Calculated properties

orthorhombic SbC2N2F5(021) slab [Cmcm, #63] by r2SCAN+rVV10 → surface energy 0.16 J/m²